{"formula": "GeP2", "sg": "Pmc21", "xc": "r²SCAN+rVV10, averaged at 300 K", "average hole effective mass [m_e]": 0.81}
{"formula": "tetragonal TlCu2S2", "sg": "#139", "xc": "r²SCAN", "ΔHf [eV atom⁻¹]": -0.35}